DFT results

When a regular Si-Si bond with added 2 F near the interface of nitrided SiO2 on Si(001) (1.2 Å on the silicon side of interface no. 1) is calculated with r2SCAN (remark: one site in one model; shallow levels aren't counted), the thermodynamically stable charge state across the entire band gap of Si is 0.00 e.